First-principles data

| crystal | space group | case | theory | remark | result |
|---|---|---|---|---|---|
| tetragonal CuKH2 | I-42d, No. 122 | magnesium-on-copper substitution, 1/8 substitution | DFT (LDA) | doubtful | net magnetic moment of the simulation cell (spin only) 0.011 Bohr magnetons; max. atomic spin moment m_s 0.000 Bohr magnetons |
| monoclinic GaAlCl4 (gallium(I) tetrachloroaluminate) | P2_1/c, No. 14 | oxygen-on-chlorine substitution (site 2 of 4), 1/16 substitution | r2SCAN+rVV10 | - | net magnetic moment of the simulation cell (spin only) 1 Bohr magnetons |
| AlSb | F-43m | Pt substituting for Al, 1 in 27 | HLE16 | doubtful: the moment doesn't fit the electron count, so bands are partly filled on this k-mesh | net magnetic moment of the simulation cell (spin only) 1.249 Bohr magnetons; max. atomic spin moment m_s 0.276 Bohr magnetons |
| alpha-nickel(II) molybdate | - | tantalum-on-nickel substitution (site 1 of 2), 1/4 substitution | DFT-r2SCAN | doubtful | net magnetic moment of the simulation cell (spin only) 5 Bohr magnetons |